Q: What does r2SCAN with HSE06 band edges give for Mg vacancy in Mg2PN3 (Cmc21) (in the growth that favours it most) (remark: further charges may be stable)?
A: The formation energy at the VBM for charge state -1 is 4.96 eV and the formation energy at the VBM for charge state -2 is 6.58 eV.

Task: estimate the r2SCAN with HSE06 band edges result for the point defect La_Sr in Ba6SrZrB6O18 (R-3) (growth conditions most conducive to defect formation) (remark: further charges may be stable).
Answer: formation energy at the VBM for charge state +1 -3.85 eV, formation energy at the VBM for charge state 0 0.61 eV and formation energy at the VBM for charge state -1 7.04 eV

Q: What does r2SCAN with HSE06 band edges give for the point defect Pt_i in β-Si3N4 (growth conditions most conducive to defect formation) (remark: further charges may be stable)?
A: The formation energy at the VBM for charge state +3 is 2.12 eV, the formation energy at the VBM for charge state +2 is 2.02 eV, the formation energy at the VBM for charge state +1 is 2.99 eV, the formation energy at the VBM for charge state 0 is 4.88 eV, the formation energy at the VBM for charge state -1 is 8.93 eV and the formation energy at the VBM for charge state -2 is 12.89 eV.

Q: What does r2SCAN with HSE06 band edges give for the point defect Vac_Mg in Zn3MgO4 (Cm) (growth conditions most conducive to defect formation) (remark: further charges may be stable)?
A: The formation energy at the VBM for charge state +3 is 4.70 eV, the formation energy at the VBM for charge state +2 is 3.73 eV, the formation energy at the VBM for charge state +1 is 4.45 eV, the formation energy at the VBM for charge state -1 is 5.28 eV and the formation energy at the VBM for charge state -2 is 7.08 eV.

Q: What does r2SCAN with HSE06 band edges give for the point defect Vac_Ce in fluorite CeO2 (growth conditions most conducive to defect formation)?
A: The formation energy at the VBM for charge state +4 is 2.26 eV, the formation energy at the VBM for charge state +3 is 3.12 eV, the formation energy at the VBM for charge state +2 is 4.54 eV, the formation energy at the VBM for charge state +1 is 5.61 eV, the formation energy at the VBM for charge state 0 is 6.89 eV and the formation energy at the VBM for charge state -1 is 8.29 eV.

Q: What does r2SCAN with HSE06 band edges give for the point defect Sn_Sb in PtYSb (F-43m) (growth conditions most conducive to defect formation) (remark: Its formation energy is below zero at every Fermi level, so either the crystal takes up this defect in bulk, or a competing phase that would limit it isn't listed)?
A: The formation energy at the VBM for charge state 0 is -0.13 eV and the formation energy at the VBM for charge state -1 is -0.11 eV.

Q: What does r2SCAN with HSE06 band edges give for the point defect N_Te in CoGeTe (Pbca) (growth conditions most conducive to defect formation)?
A: The formation energy at the VBM for charge state +1 is 4.44 eV, the formation energy at the VBM for charge state 0 is 4.61 eV and the formation energy at the VBM for charge state -1 is 4.94 eV.

Q: What does r2SCAN+rVV10 with HSE06 band edges give for the point defect Vac_H in C4H2Cl2N4O2 (C2/c) (8f (0.1, 0.07, 0.01), at equilibrium with the competing phases the host would decompose into)?
A: The formation energy at the VBM for charge state +1 is 0.13 eV, the formation energy at the VBM for charge state 0 is 2.06 eV and the formation energy at the VBM for charge state -1 is 4.13 eV.